Within linear response in PBEsol, W2Tc5Ge2 [I4/mmm] is found to have an electron-phonon coupling λ of 0.83.
rhombohedral Li2Sc2MgTi2B12 [R3m, no. 160] was studied in linear response in r2SCAN, where its electron-phonon coupling λ equals 0.36.
Within linear response in r2SCAN, cubic Cu6GeSi [Fm-3m, no. 225] is found to have an electron-phonon coupling λ of 0.30.
tetragonal Zr2Nb12N [P4mm, no. 99] (spin-orbit: if heavy) was studied in linear response in r2SCAN, where its electron-phonon coupling λ equals 1.37.